Calculated properties

| Formula | Space group | Case | Functional | Remark | Result |
|---|---|---|---|---|---|
| AlMe3 adsorbed on amorphous HfO2 with 6.7 OH per nm² | - | coverage 0.84 per nm², intact | HSE06-D3//r2SCAN+rVV10 | not checked against measurements; one small patch, and a learned potential made the glass; counts from the monomer, though the vapour can be largely dimers; a bond of the surface opens | adsorbate binding energy Eb (more negative = stronger binding) -1.69 eV |
| amorphous InGaZnO4 | - | Ga atom (neighbours O at 1.84, 1.84 and 1.86 Å; nearest metal Zn at 2.80 Å; 1.63 Å from the defect) with the most spin in its sphere at an O vacancy (charge +1; the missing O was bonded to 2 Ga and 2 Zn; nearest metals Ga at 1.6 Å, Zn at 1.9 Å, Zn at 2.4 Å, Ga at 2.4 Å and Zn at 3.5 Å) | LAK on r2SCAN geometries | a learned potential made the glass; this form is never the stable one in HSE06 | s-channel spin population in the atom's projector augmented-wave sphere 0.058 electrons; p-projected spin density integrated over the atomic PAW sphere 0.086 electrons; nd↑ − nd↓ in the atom's PAW sphere 0.011 electrons |
| bond-breaking step that turns adsorbed CHNH into adsorbed CNH plus hydrogen adatom on Al/Rh-terminated RhAl(110) | - | - | harmonic transition-state theory on optB88-vdW//rev-vdW-DF2 | the same calculation in rev-vdW-DF2 missed its lab check on barriers | log10 kf(200 °C) in s⁻¹ 1.8; log10 kf(300 °C) in s⁻¹ 3.9; log10 kf(400 °C) in s⁻¹ 5.3; lg(k_rev/s⁻¹) at 300 °C, site-normalised, unit coverages 1.0 |
| trimethylsilyl-passivated SiO2 (101) surface (α-cristobalite model) with 2.4 ≡Si-O-SiMe3 and 2.4 OH per nm² | - | etch step (*O)Si(CH3)3 + HF(g) → (*O)SiF(CH3)2 + CH4(g) (HF replacing CH3), 1.63 nm² cell | r2SCAN+rVV10 | - | TS Bader partial charge on the reacting Si atom 3.05 e; TS Bader partial charge on the reacting C atom -0.63 e; TS Bader partial charge on the reacting F atom -0.80 e; TS Bader partial charge on the reacting H atom 0.43 e |
| Ti-site-substituted SrTiO3 in the perovskite structure (7 Hf per 8 f.u.) | - | one quasi-random cell, stress-free, space group P-1, pseudocubic axes a ≤ b ≤ c, single domain at 0 K and fixed strain | LDA | the same calculation in r2SCAN+rVV10 missed its lab check; omits the quantum motion that keeps real SrTiO3 non-polar | smallest principal static dielectric constant εs,min 37.7; second-largest principal static dielectric constant 39.5; largest principal zero-frequency dielectric constant 48.2 |
| the gas-phase dissociative electron attachment e⁻ + NbCl3 → NbCl2⁻ + Cl | - | - | PBE0-D3(BJ)//ωB97X-D3(BJ) | not checked against measurements; a ground state's spin is unsure | minimum energy thermochemically required for the reaction at 0 K 3.21 eV |
| gas-phase dissociation GaH3(PMe3)⁺ (in loosely held pieces) → GaH2(PMe3)⁺ + H | - | - | ωB97M-V//ωB97X-D3(BJ) | not checked against measurements | E_diss at 0 K 1.12 eV |
| dissociative electron capture by gaseous GeHFCl2 to give GeHFCl + Cl⁻ | - | - | PBE0-D3(BJ)//ωB97X-D3(BJ) | not checked against measurements | minimum energy thermochemically required for the reaction at 0 K 0.47 eV |
| a-Al2O3 (7.2 F/nm²) | - | C atom (bonded to 3 H and C; C-C 1.54 Å; one of 2 alike) of intact adsorbed AlEt3, coverage 0.90 per nm² | r2SCAN ΔSCF on r2SCAN+rVV10 geometries | not checked against measurements; one small patch, and a learned potential made the glass; the surface is metastable, as it has a lower form; partly dissociated, with a bond stretched by over 18%; a bond of the surface opens | C 1s chemical shift ΔEb against C with 3 H and one C as neighbours in a free triethylaluminium (TEAl) molecule 0.00 eV; initial-state part of the C 1s shift (relative to C bonded to 3 H and C in gaseous AlEt3) 0.72 eV; final-state (screening) part of the C 1s shift (relative to C bonded to 3 H and C in gaseous AlEt3) -0.72 eV |
| Σ31 (651)[-111] symmetric tilt grain boundary in CsCl-type IrAl | - | - | PBEsol | not checked against measurements | work of separation (W_sep) 3.26 J/m^2 |
| amorphous Si3N4, surface groups: 4.3 NH2/nm² + 4.3 NH/nm² | - | reaction Mo(PhEt)2 → Mo(PhEt)* + PhEt (Mo(PhEt)2 = bis(ethylbenzene)molybdenum) at a full inhibitor layer of acetylacetone (enol) (bound by Hacac + NH2* → C5H7O2* + NH3; 3.4 per nm²), less one molecule per cell,, 1.16 nm² cell | rev-vdW-DF2//r2SCAN+rVV10 | not checked against measurements; its edge-sharing tetrahedra may be unusually reactive; one patch of a glass that a learned potential made; the slab has a lower form | energy of the separated products relative to the separated reactants 2.28 eV |
| pseudomorphic Ru on clean TiC(100) | - | 3 monolayers | r2SCAN+rVV10 | - | work function 4.26 eV; shortest bond from the contact layer to a substrate C atom 1.97 Å; atoms-in-molecules (AIM) charge per atom of the first layer -0.10 e; surface-layer spin moment per atom, magnitude, from Hirshfeld analysis 1.20 μB; first moment of the top layer's d-projected DOS relative to EF -1.30 eV |
| rutile TiO2 supercell (8 formula units) containing 1 oxygen vacancy and 2 Nd substituting for Ti | - | lowest arrangement found, stress-free, space group P1, the ideal rutile cell's axes a ≤ b, single domain at 0 K and fixed strain | PBEsol | the same calculation in r2SCAN+rVV10 missed its lab check; the rutile cell is partly reconstructed; undoped rutile TiO2 comes out much too soft | large-signal εr (E ∥ c, ±1 MV/cm) 31.6; dielectric polarization induced by a c-axis bias of 1 MV/cm of the stiffer polarity 2.66 μC/cm2; stored energy density at 1 MV/cm along c (stiffer field polarity) 1.31 J/cm³; change in c-axis polarization on applying 1 MV/cm along c with the softer polarity 2.76 μC/cm2; U_stored (E = 1 MV/cm, E ∥ c, softer polarity) 1.37 J/cm³ |
| Nb | Im-3m, No. 229 | isolated [100] nanowire with a diameter of 1.32 nm, made, 25 atoms per repeat, 300 K, current along the wire | PBEsol + non-self-consistent spin-orbit coupling on rescaled r2SCAN geometries | not checked against measurements; functionals differ widely on its moments; the k-mesh may miscount a channel | ballistic conductance 30.1 G₀; ballistic conductance per unit area 1.73 ×10¹⁵ S/m²; (G_bal/A)/(G_bal/A)_bulk 0.876; bulk-normalized conductivity (CRTA, same τ as bulk) 0.622 |
| saddle point for the gas-phase Si(OCH3)4 + BH3 → SiH(OCH3)3 + BH2OCH3 ligand-exchange reaction | - | singlet path | ωB97X-D3(BJ) | - | bond-forming B···O distance 1.44 Å; Mayer's bond order for the nascent boron-oxygen bond 0.90 |
| CH3CCH(ads) → CH2CCH(ads) + H(ads) on the Mo(111) surface | - | - | RPBE//rev-vdW-DF2 | - | energy barrier for the surface reaction from the adsorbed initial state 0.52 eV; transition-state level on the energy profile, with the gas-phase reactant as zero -1.51 eV |